Simulation summary

- removal of CO from gaseous FeCl(CO)₄ to leave FeCl(CO)₃: PBE0-D3(BJ)//ωB97X-D3(BJ) (remark: not checked against measurements; a ground state's spin is unsure) BDE at 0 K 1.04 eV